Computed values

* Rb2TlTeSe in P21/m: r²SCAN+rVV10 average Bader charge of Rb 0.79 e, average Bader charge of Tl 0.33 e, average Bader charge of Te -0.76 e, average Bader charge of Se -1.14 e
* KMgH2F in P4/mmm: r²SCAN shifted to the HSE06 gap static refractive index n(0) 1.63, high-frequency relative permittivity 2.64, refractive index at 589 nm 1.65, optical birefringence (λ → ∞) 0.075, optical anisotropy Δn (589 nm) 0.086, Abbe number 35
* Ca3Ir2Cu2Si4 in Immm: r2SCAN V/N 18 Å3/atom
* PtVSe4 in Cm: r²SCAN+rVV10 elastic stiffness C46 -5.6 GPa
* C16H13AuCl4N2 in Pc: r²SCAN+rVV10 energy above the convex hull 220 meV atom⁻¹, atomization energy per atom 4.90 eV per atom, crystal density 2.22 g/cc, E_form (SOC) -0.115 eV per atom
* S in C2: r²SCAN+rVV10 energy above the convex hull 6 meV atom⁻¹, atomization energy per atom 3.07 eV per atom, crystal density 2.12 g/cc [measured: S (Fddd): cohesive energy 277 kJ/mol; S (S8 molecular solid, Fddd): density 2.07 g/cm³ (298 K)]
* IrCu2 in C2/m: r2SCAN (remark: metallic, and in good metals electrons carry most of the heat) ratio of bulk to shear moduli (K/G) 2.68, vl 4.77 km s⁻¹, transverse speed of sound 2.38 km s⁻¹, Debye-averaged speed of sound 2.67 km s⁻¹, T_Debye 342 K, κ_min 0.98 W m-1 K-1
* AgHgBr2Cl in P21/m: r²SCAN+rVV10 shifted to the HSE06 gap 589 nm refractive index for polarization 12° off the c-axis 2.07, index of refraction for b-polarized light (589 nm) 2.13, refractive index at 589 nm in a direction 34° from the a axis 2.68